First-principles data

At the r2SCAN level, Zn$_{2}$Al$_{2}$Sn (I4/mmm) shows a calculated band-gap energy of 0.00 eV. According to HSE06, CsBeAs (C2/m) has a calculated band-gap energy of 2.17 eV. At the r2SCAN level, HfRuPtCu (Pmmm) shows a calculated band-gap energy of 0.00 eV. According to r2SCAN+rVV10, ordered Rb$_{3}$As$_{0.5}$P$_{0.5}$ (P$\bar{6}$m2) has a calculated band-gap energy of 0.17 eV.